Computed values

r2SCAN meta-GGA predicts that ZnF3 (R-3c) has a theoretical VBM–CBM gap of 0.00 eV.